{"compound": "AlPt5P", "space_group": "P4/mmm, #123", "method": "r2SCAN", "bulk modulus B [GPa]": 241}
{"compound": "Li2Tl2NpS4", "space_group": "C2/m", "method": "r2SCAN", "effective density of states in the valence band at 300 K [cm^-3]": 3.1e+20, "energy separation to the next valence band of the same spin [eV]": 0.04, "energy separation between the spin-up and spin-down valence-band maxima [eV]": 0.15}
{"compound": "Sn4Pd3Sr2", "space_group": "Fmmm, #69", "method": "r2SCAN", "Sr-site Vzz [×10²¹ V/m²]": 3.94, "Sr-site field-gradient asymmetry parameter": 0.61, "abs(CQ) for Sr [MHz]": 29.1, "max. NQR freq. (Sr) [MHz]": 4.70, "Sn-site Vzz [×10²¹ V/m²]": -15.8, "Sn-site field-gradient asymmetry parameter": 0.22}
{"compound": "Pu3UTl4Te8", "space_group": "R-3m, #166", "method": "HSE06", "theoretical E_gap [eV]": 1.4}